BeLiVO4 [I-4] | DFT (r2SCAN) | low-frequency dielectric constant 7
Cs5NaH4F2 [#65] | DFT (LDA) | hole eff. mass (directional harmonic avg.) 0.654 m_0
Pb3SSe2 [#15] | DFT (LDA) | formation energy per atom -0.5 eV/atom
Ga4BAs5 [#160], uniaxial strain ∥ [11-20]: +1%, transverse dimensions constant | DFT (r2SCAN) | frequency of the lowest Γ-point optical mode (negative values denote imaginary frequencies) 49.04 cm^-1
Al3PAs2 [#156], uniaxially strained by +1% along [1-100] | hybrid DFT (HSE06) | computed energy gap 2.0 eV
SrRu2BGe2 [#123] | DFT (LDA) | near-Fermi-level density of states (DOS, window half-width ≈ 0.2 eV) 0.367 states/eV per atom
NiAlGe [#216], under an applied pressure of 16 GPa | DFT-PBEsol | frequency of the lowest Γ-point optical mode (negative values denote imaginary frequencies) 258.7 cm^-1
TlScF6 [R-3], +3.6% uniaxial strain along [0001] | DFT-PBEsol | low-frequency dielectric constant 9
GeSi2 [#141], under an applied pressure of 0.5 GPa | GLLB-SC | computed energy gap 0.8 eV
BaIrNiAg [#160] | DFT (LDA) | formation energy per atom 0.0 eV/atom
Hf2Ti3Ir [#166] | DFT (r2SCAN) | frequency of the lowest Γ-point optical mode (negative values denote imaginary frequencies) 92.45 cm^-1
wurtzite zinc(II) sulfide, uniaxially strained by -0.8% along [11-20] | DFT (r2SCAN) | mean κ_lat (T = 300 K) 37.22 W/(m K) | κph(300 K) perpendicular to the c axis 36.99 W/(m K) | κL along the c axis at 300 K 37.68 W/(m K) | isotropic average of the lattice thermal conductivity tensor at 300 K in the absence of isotopic disorder 41.50 W/(m K) [expt.: unstrained ZnS (phase not stated): thermal conductivity 27 W/(m K) (grade ZnS(m)); unstrained ZnS (wurtzite, P63mc): thermal conductivity 27 W/(m K) (in the basal plane)]
ordered Mg0.75Cd0.25Se [#65] | DFT-PBEsol | frequency of the lowest Γ-point optical mode (negative values denote imaginary frequencies) 56.29 cm^-1
GaBP2 [P3m1], -1.5% biaxial strain in the (0001) plane | DFT-PBEsol | cell volume per atom 15 Å3/atom
LaAgSi [#109], biaxially strained by +1.2% in the (001) plane | PET-MAD-S 1.6 (machine-learned potential) (remark: without LO-TO splitting) | highest phonon wavenumber at q = 0 (without LO–TO splitting) 296 cm^-1
Ba2AgSb [R3m] | PET-OMat-S (machine-learned potential) | formation energy per atom -0.6 eV/atom
calcium difluoride [#189] | DD-RSH-CAM+SOC | computed smallest direct gap 13.37 eV [expt.: CaF2 (fluorite, Fm-3m): smallest direct gap 11.7 eV (single crystal, Γ15-Γ1 interband transition, above exciton peak, reflection spectra)]
Ag2CdGeS3Se [Cm] | DFT-PBEsol (remark: doubtful: the gap is so narrow that the bands may be inverted) | hole eff. mass (directional harmonic avg.) 0.154 m_0
Ta2Co [#140], under biaxial strain of +2% in the (110) plane, other dimensions fixed | DFT (r2SCAN) | average nearest-neighbor distance 2.595 Å | min. Co–1NN distance 2.533 Å | maximum first-shell Co–neighbour separation r_max 2.641 Å
Ga3NAs2 [#156], biaxially strained by -1.2% in the (10-10) plane | DFT (r2SCAN) | frequency of the lowest Γ-point optical mode (negative values denote imaginary frequencies) 56.48 cm^-1
ordered Mn2Ga0.5Al0.5 [#65] | DFT (r2SCAN) (remark: without LO-TO splitting) | highest phonon wavenumber at q = 0 (without LO–TO splitting) 370 cm^-1
Li3PSe4 [P-43m] | DFT (LDA) | cell volume per atom 28 Å3/atom
HfTa3Nb2Au2 [#107] | PET-OMat-S (machine-learned potential) | polycrystalline shear wave velocity 1.766 km s⁻¹ | Debye temperature ΘD from the average sound velocity 224.1 K
Be2Zn5S5Te2 [#160] | DFT (r2SCAN) | mass density 4.383 g/cm^3 | average nearest-neighbor distance 2.301 Å | lattice parameter a 3.865 Å | unit-cell parameter c 66.82 Å | average of the 4 shortest interatomic distances from the Be site 2.260 Å